DFT results

We ran PBE+D3(BJ) on Al6As4BiSb in C222 (remark: doubtful: it includes the strain energy of another functional's geometry) and found that its mixing enthalpy with respect to I-4m2 Al3As2Bi and I-4m2 Al3As2Sb is 0.590 meV/atom.